First-principles data

Formula	Case	Functional	Remark	Core-level Hf 4f7/2 binding-energy shift (relative to the substrate's own line) [eV]	Initial-state part of the Hf 4f7/2 shift (relative to the substrate's own line) [eV]	Final-state (screening) part of the Hf 4f7/2 shift (relative to the substrate's own line) [eV]
HfO2 (amorphous, 6.7 surface OH per nm²)	surface Hf atom (bonded to 6 O, and to 2 O of the adsorbate; 3.1 Å below the adsorbate-free surface's top heavy atom) beside reacted CF3COOH (split into C2F3O2 (on Hf) and H (on O)), at a coverage of 0.84/nm²	r2SCAN ΔSCF on r2SCAN+rVV10 geometries	its lab check passed, but had no case like this; one small patch, and a learned potential made the glass; other products may be lower; less sure for a transition metal in a compound	0.49	0.42	0.07